Computed values

orthorhombic AgCuO (#67) by DFT (PBE) → average volume per atom 16 A^3/atom
triclinic Na$_2$LiNi$_3$O$_6$ (#2), ε$_{biax}$ = -4.5% in the (010) plane by PET-OMat-S (machine-learned potential) → average volume per atom 9 A^3/atom
trigonal GeSi$_2$ (#156), ε$_{biax}$ = -0.8% in the (11$\bar{2}$0) plane by GFN1-xTB (tight binding) → average volume per atom 22 A^3/atom
LaPd2As2 (I4/mmm), +4.5% biaxial strain in the (001) plane by PET-MAD-S 1.6 (machine-learned potential) → average volume per atom 20 A^3/atom